DFT results

We ran PBEsol on randomly placed Ti atoms on Ta sites in Ta (Im-3m) (12.0 per 100 lattice sites) and found that its typical spacing from one titanium atom to the closest other titanium atom is 3.05 Å, its typical shortest Ti–Ta distance for each Ti atom is 2.82 Å and its typical spacing from one tantalum atom to the closest other tantalum atom is 2.81 Å.